At the r²SCAN shifted to the HSE06 gap level, Al10Si2O19 (#6) shows a long-wavelength refractive index of 1.60, an ε∞ of 2.56, a refractive index n (λ = 589 nm) of 1.61, a birefringence in the long-wavelength limit of 0.014, a Δn(589 nm) of 0.014 and an Abbe coefficient of 77. According to HSE06, La2Cu2O2TeS (#99) has a calculated direct band gap of 2.30 eV, a calculated SOC-corrected band gap of 2.12 eV and a calculated minimum direct band gap with spin-orbit coupling of 2.12 eV. At the r2SCAN level, Zr2GaSi (#38) shows an ε2 at 3 eV excluding the intraband (Drude) term of 13 and an ε2 at 5 eV excluding the intraband (Drude) term of 8.9. At the r²SCAN+rVV10 shifted to the HSE06 gap level, Fr2PdP2 (#63) shows a real part of the refractive index for E ∥ a at 589 nm of 2.84, a refractive index at 589 nm for light polarized along b of 3.98 and a refractive index along the c axis at 589 nm of 4.64. At the r2SCAN level, the 193Ir Mössbauer resonance in Zr2IrAs (#11) shows an Ir Mössbauer isomer shift with respect to iridium metal of 2.07 mm/s. According to r2SCAN, CuPO4 (#62) has a minimum phosphorus–oxygen bond distance d_min of 1.53 Å and a minimum copper–oxygen bond distance d_min of 1.80 Å. At the r2SCAN level, HoRuGe (#62) shows an average interband contribution to Im(ε) in the 800–2500 nm range of 27. At the r2SCAN level, La2Ni3PdGa4 (#115) shows a minimum nickel–gallium bond distance d_min of 2.40 Å, a minimum palladium–gallium bond distance d_min of 2.49 Å and a minimum lanthanum–gallium bond distance d_min of 3.23 Å. At the r2SCAN level, SrZn2O3 (#71) shows an effective mass of electrons along the crystallographic c axis of 0.29 mₑ, a conduction-band effective mass along a of 0.31 mₑ and an electron effective mass along the b axis of 0.34 mₑ. At the r2SCAN level, SrMg3Sn2 (#12) shows a (ρλ)_max (worst transport axis) of 73.6 ×10⁻¹⁶ Ω m². According to r2SCAN, FeNi5Al2 (#55) has a mean atomic volume of 11.2 Å^3/atom. At the r2SCAN level, Sc2CrRh5B2 (#127) shows an absorption cross section per unit volume of a small sphere in water from 400 to 700 nm of 14 μm²/μm³ and an absorption cross section per unit volume of a small sphere in water from 700 to 1350 nm of 4.5 μm²/μm³.